DFT results

## ilmenite CdSnO₃ (R3̄, rhombohedral)
r2SCAN results
remark: doubtful
direction-averaged hole mass m_h (harmonic mean): 2.680 m₀

## K2WCl6 (Fm-3m)
PBE results
mean atomic volume: 27.7 Å^3/atom